Calculated properties

Q: What does r2SCAN+rVV10 give for antipolar orthorhombic (Pbca) HfO2 with Mg on 3.12% of the cation sites and compensating vacancies on 1.56% of the O sites (clamped to the polar phase's (111) plane at +1% biaxial strain, in its own lowest orientation, one quasi-random Hf31MgO63 cell)?
A: The effective coordination number of Mg is 5.9, the mean bond length of Mg is 2.143 Å, the effective coordination number of Hf is 6.7, the mean bond length of Hf is 2.139 Å, the effective coordination number of O is 3.4 and the mean bond length of O is 2.138 Å.

Task: estimate the r2SCAN+rVV10 result for antipolar orthorhombic (Pbca) Hf<sub>0.5</sub>Zr<sub>0.5</sub>O<sub>2</sub> doped with 3.12 cat.% Mg, charge-compensated by oxygen vacancies on 1.56% of the O sites (clamped to the polar phase's (001) plane at -1% biaxial strain, in its own lowest orientation, one quasi-random Zr16Hf15MgO63 cell).
Answer: effective coordination number of Mg 5.9, mean bond length of Mg 2.120 Å, effective coordination number of Hf 6.7, mean bond length of Hf 2.121 Å, effective coordination number of Zr 6.8 and mean bond length of Zr 2.142 Å